First-principles data

the (001) orthorhombic AgPd4 surface in Immm, #71 (6.9 Å film) was studied in r2SCAN, where its work function equals 4.9 eV.
the (001) monoclinic W2Ca2N5 surface in C2/m, #12 (11.4 Å film) was studied in HSE06, where its calculated band gap equals 0.0 eV.
A neutral gold monovacancy in trigonal AuPd2Se3 in P-3m1, #164 (36-atom cell, from the pure elements) was studied in r2SCAN+SOC (remark: doubtful: it includes the strain energy of another functional's geometry), where its formation energy equals 0.3 eV.
Within r2SCAN, the (110) orthorhombic WNb surface in Amm2, #38 (7.8 Å film) is found to have a surface energy of 3.2 J/m2.
A neutral arsenic antisite on the gallium site (site 4 of 8) in monoclinic Ga8As7Sb in Pm, #6 (32-atom cell, from the pure elements) was studied in r2SCAN, where its formation energy equals 2.2 eV.
monoclinic BiIn2Se3S in C2/m, #12 was studied in r2SCAN, where its density equals 5.861 g/cm³, its mean distance to the nearest neighbour equals 2.700 Å, its lattice constant a equals 14.31 Å, its lattice constant b equals 8.248 Å, its lattice constant c equals 8.343 Å and its β of the conventional cell equals 125.5 °.
Within PET-OMat-S (machine-learned potential), a neutral phosphorus monovacancy (site 2 of 6) in trigonal AlGaIn4P6 in P3m1, #156 (48-atom cell, from the pure elements) is found to have a formation energy of 2.0 eV.
Within LDA, Be2SnSiSb2As2 in P1 (remark: doubtful: it includes the strain energy of another functional's geometry) is found to have a formation energy of 0.0 eV/atom.
A neutral O vacancy (3-fold site) in Hf2ZrTiO8 in P-42m (24-atom cell) was studied in r2SCAN, where its mean outward shift of the defect site's first shell of neighbours equals -0.011 Å and its largest shift of a host atom equals 0.128 Å.
Within r2SCAN, a neutral chlorine monovacancy in tetragonal FePdCl4 in I-4, #82 (24-atom cell) is found to have a net spin moment of the cell of 17 μB and a largest spin moment on one atom of 3.722 μB.
Within r2SCAN, Ta8Sn in I4/mmm is found to have a volume of 18 Å³/atom.
Within HSE06, orthorhombic Zr3SiN in Cmcm, #63 is found to have a calculated band gap of 0.0 eV.